Formula, Symmetry, Case, Functional, Remark, Result
a free-standing (110) film of 6 cation layers cut from rutile (P42/mnm) TiO2, -, "2×1 cell, bare, doped with 2 Lu for Ti and 1 O vacancy per 38 Å² cell, dopants in the second cation layer", r2SCAN+rVV10, not checked against measurements, mean effective coordination number (ECoN) of Lu 6.65; average Lu bond length 2.247 angstrom; average net Bader charge per Lu atom 2.13 e; minimum Lu–Lu separation 4.00 angstrom; nearest oxygen vacancy–lutetium distance 1.11 angstrom; mean change in the vectors of bonds distant from the dopant sites 0.02 angstrom
cubic diamond (carbon), -, "pair made of substitutional aluminum and substitutional boron (AlC–BC), charge -1, C3v symmetry, atom: the defect's B, with 3 C and 1 Al as neighbours", RPBE at r2SCAN's lattice, -, highest single-atom vibrational wavenumber with all other atoms frozen 1035 cm⁻¹
the reaction SiH2OH* → SiHOH* + H* on Mo/Si-terminated tetragonal MoSi2(110), -, -, optB88-vdW//rev-vdW-DF2, the same calculation in rev-vdW-DF2 missed its lab check, activation energy from the adsorbed reactant 0.76 eV
gaseous SO(OH), -, name: hydroxooxosulfur, G0W0@ωB97X-D3(BJ)//ωB97X-D3(BJ), not checked against measurements, "EB of occupied level 7 (numbered from the HOMO, degenerate levels grouped) 15.2 eV; EB of occupied level 8 (numbered from the HOMO, degenerate levels grouped) 16.3 eV; EB of occupied level 9 (numbered from the HOMO, degenerate levels grouped) 16.3 eV; EB of occupied level 10 (numbered from the HOMO, degenerate levels grouped) 17.8 eV; EB of occupied level 11 (numbered from the HOMO, degenerate levels grouped) 18.2 eV; EB of occupied level 12 (numbered from the HOMO, degenerate levels grouped) 22.1 eV"
adsorbed Fe3 cluster on fully H-capped 4H-SiC(0001) (one Si–H bond per top-layer Si), -, "energetically lowest form found, including reactive binding to the surface", rev-vdW-DF2, "the same calculation in r2SCAN+rVV10 missed its lab check; it reacts with the surface, and a lower structure may well be missing", binding energy per atom relative to isolated adatoms (positive = bound) 0.63 eV; formation energy per atom with respect to bulk metal 2.33 eV; energy released per atom on forming the adsorbed cluster from free gas-phase atoms (positive if exothermic) 2.70 eV
gas-phase abstraction Rh(EtCp)(cod) + H → Rh(cyclo[CH2CH2CHCHCH2CHCHCH])(EtCp) + H2, -, "cod: 1,5-cyclooctadiene", ωB97X-D3(BJ), -, activation entropy at 298 K and 1 bar relative to the separated reactants on the doublet surface -96.0 J/(mol K); change in zero-point energy on going from the free reactants to the doublet transition state -6.8 kJ/mol
SiO2 on Si0.75Ge0.25(001) strained to Si, -, "Si dangling bond (backed by two Si and one Ge, a model of the Pb1 centre) near the interface, 1.0 Å into the Si0.75Ge0.25 from interface 1, total charge 0, reaction: Si-H → H in one of that atom's back bonds", HISS, one path at one site in one model; the same calculation in HSE06 missed its lab check, Ea (forward) 2.12 eV; reverse activation energy 0.12 eV; ΔE = E_final − E_initial 2.00 eV
Mo (molybdenum), No. 229, "randomly placed Ag atoms on Mo sites, defect-to-lattice-site ratio 12.0:100", DFT-PBEsol, -, typical nearest-neighbour Ag–Ag separation 2.89 angstrom; typical interatomic distance from silver to the closest molybdenum atom 2.74 angstrom; typical nearest-neighbour Mo–Mo separation 2.64 angstrom
monoclinic hafnium oxide, No. 14, "pair made of barium on the hafnium site and the oxygen vacancy (BaHf–VO), O site, CN = 3 (Hf), d_avg = 2.08 Å, M = 0 μB (q = -2), 1 μB (q = -3)", HISS, this method missed its lab check, (-2/-3) defect level above the top of the valence band 6.37 eV; (-2/-3) defect level below the bottom of the conduction band 0.20 eV
(2×1) O/W(110) surface (1/2 ML O in 3-fold hollows) with an additional 14.2 adsorbed F per nm², -, cell area 1.13 nm², r2SCAN+rVV10, "a rebuilt layer, which a real surface needn't reach; from a provisional projection", "average ICOHP per intact W–O backbond prior to modification, for raised surface W coordinated to 5 added F -4.43 eV; ICOHP_avg of retained W–O back bonds following the modification step (lifted surface W coordinated by 5 introduced F) -6.67 eV"
aqueous cleavage of the Si-O bond of Si(OSi(OH)3)2F-OSi(OH)3 (a cluster model of SiO2) by water (helped by H3PO4), -, "associative attack at 1 molar etchant, with 3 more water molecules included explicitly", PBE0-D3(BJ)/SMD//B3LYP-D4, this method missed its lab check, ΔG of the product complex vs. separated reactants (25 °C) 30.2 kJ/mol
GaP (F-43m) with a substitutional tellurium concentration of 1.5×10²¹ cm⁻³ (6.25% of the phosphorus sublattice), -, "periodic dopants in charge state q = 0, undoped lattice parameters from r2SCAN, w/o SOC", HSE06 on r2SCAN geometries, not checked against measurements, "doping-induced shift of the lowest level of the split conduction band edge -0.222 eV; spectral weight of the lowest sublevel of the split CBM 75 %; shift of the second-lowest split CBM level upon doping 0.183 eV; spectral weight (split conduction band edge, 2nd-lowest level) 23 %"
Hf_Al point defect close to the interface of amorphous HfO2 on amorphous Al2O3, -, "d = 2.1 Å from interface 1 into a-Al2O3, local coordination 5 × O", TASK, one site in one model; the glass itself may hold the carrier; the same calculation in HSE06 missed its lab check, Fermi level above the amorphous HfO2 VBM at which charge states +1 and 0 have equal formation energy 5.17 eV
"hydroxylated wurtzite ZnO(0001), with 5.6 bridging OH per nm²", -, "C atom (in C4H10AlO; bonded to H, O and 2 C) of the adsorbed product of the step O-H* + AlMe2(OiPr) → O-AlMe(OiPr)* + CH4, coverage 0.92 per nm²", r2SCAN ΔSCF on r2SCAN+rVV10 geometries, not checked against measurements; the slab has an unscreened polarization field; the product may have lower forms, "C 1s binding energy shift relative to C bonded to H, O and 2 C in gas-phase AlMe2(OiPr) -2.07 eV; initial-state part of the C 1s shift (relative to C bonded to H, O and 2 C in gaseous AlMe2(OiPr)) -0.85 eV; C 1s final-state (relaxation) shift relative to C bonded to H, O and 2 C in gas-phase DMAI -1.22 eV"
an extra Ge atom in amorphous MoN, -, "relaxed from the largest voids, mean over sites", DFT-r2SCAN, this method missed its lab check; a learned potential made the glass; single hops understate the barrier to diffusion, min Em (single hop) 1.60 eV
reaction Ru(C6H6)(chd)* → Ru(cyclo[CCHCHCHCHCH])(chd)* + H* on Al-terminated RuAl(100) precovered with 1.9 CH3CH(CH2)CH3 per nm², -, "1.61 nm² cell, chd: 1,3-cyclohexadiene", rev-vdW-DF2, "this method missed its lab check on clean surfaces' barriers; the barrier may be too low, as DFT didn't follow the whole path; it binds differently on the clean surface", "change in apparent activation energy relative to the clean surface, both measured from the gas phase -0.31 eV"